{"compound": "B diffusion toward the bulk at the Ir(100) surface", "system": "1.7 B atoms/nm², from its most stable site up to 2.15 Å deep to that 2.15 to 4.3 Å deep", "method": "BEEF-vdW on rescaled rev-vdW-DF2 geometries", "remark": "not checked against measurements; the real surface reconstructs, unlike this one; a host atom moved far off its site; the saddle leads to a state with a displaced host atom; not the effective barrier, as the route passes a lower minimum that would trap the atom", "energy of the saddle point relative to the starting site (without zero-point energy) [eV]": 1.74}